Computed values

Q: What does BEEF-vdW on rev-vdW-DF2 geometries give for an ordered monolayer of the sulfonic acid C10H5F17O3S (R-SO3H → RSO3* + ½ H2, R = 1H,1H,2H,2H-perfluorodecyl) on bare Pt(111) surface (areal density 2.5 nm⁻², 1-molecule supercell) (remark: this kind of calculation missed its lab check; such changes were mostly too negative)?
A: The work function shift ΔΦ on coating is -0.23 eV.

Q: What does rev-vdW-DF2 give for an ordered monolayer of the phosphonic acid C11H26NO3P (R-PO(OH)2 → RPO3H* + H*, R = 11-aminoundecyl, H* on a surface anion) on uncovered (110) surface of SnO$_{2}$ with the rutile structure (areal density 2.33 nm⁻², 1-molecule supercell) (remark: this kind of calculation missed its lab check; sensitive to the slab's thickness; such changes were mostly too negative; protons moved, so the layer isn't quite the equation's product; may be far off, as the layer closes the slab's gap)?
A: The vacuum level shift ΔE$_{vac}$ on coating, excluding band bending is -1.44 eV.

Task: estimate the BEEF-vdW on rev-vdW-DF2 geometries result for an ordered monolayer of the phosphonic acid C6H7O3P (R-PO(OH)2 → RPO3H* + ½ H2, R = phenyl) on bare Al(111) surface (areal density 4.15 nm⁻², 2-molecule supercell) (remark: this kind of calculation missed its lab check; such changes were mostly too negative; a thicker slab binds a little more weakly).
Answer: work function shift ΔΦ on coating -1.84 eV

Task: estimate the rev-vdW-DF2 result for an ordered monolayer of the carboxylic acid C9H18O2 (R-COOH → RCOO* + ½ H2, R = octyl) on bare Rh(111) surface (areal density 5.36 nm⁻², 1-molecule supercell) (remark: this kind of calculation missed its lab check; such changes were mostly too negative).
Answer: work function shift ΔΦ on coating -1.78 eV